formula	symmetry	case	method	remark	substitutional energy [eV]
Mg3Cd2Zn3Se8	Pm	Al substituting for Zn (site 2 of 3), 1 in 6	AM05	doubtful: it includes the strain energy of another functional's geometry	0.69
Fe2CoPd9	#123	Pt replacing Pd (site 1 of 4), 1 in every 36 substituted	MACE-MPA-0 (machine-learned potential)	-	-0.17